Calculated properties

formula & symmetry & functional & highest spin magnetic moment among all atomic sites [μ_B] \\
\hline
KV$_2$O$_5$ & Pmmn & r2SCAN & 0.610 \\
Cu$_4$V$_2$O$_7$ & C222$_1$ & PBE+U & 0.000 \\
Mn$_6$SbCoO$_{12}$ & P1 & PBE+U & 4.010 \\
EuMg2Sb2 & P-3m1 & WC & 6.821 \\